{"formula": "intermetallic Nb5Ni2", "sg": "I4/mmm", "xc": "MACE-MPA-0 (machine-learned potential)", "Hill shear modulus [GPa]": 52.57, "Hill-averaged Young's modulus [GPa]": 143.7, "elastic constant C11 [GPa]": 254.2, "elastic constant C12 [GPa]": 147.4, "elastic constant C13 [GPa]": 127.2, "elastic constant C33 [GPa]": 303.9}